Calculated properties

Crystal	Symmetry	Theory	Calculated E_gap [eV]
Ba2CaMoO6	Fm-3m	HSE06	3.5
Bi2SbTe2S	P-3m1	HSE06	0.0